compound & symmetry & system & theory & S (600 K, doping 1e+18 cm⁻³) [μV/K] & S (600 K, doping 1e+19 cm⁻³) [μV/K] & S (600 K, doping 1e+20 cm⁻³) [μV/K] & S (600 K, doping 1e+21 cm⁻³) [μV/K] \\
\hline
Ca₂GeSiN₄ & I4̄, #82 & hole transport & HSE06+SOC & 794 & 596 & 399 & 214 \\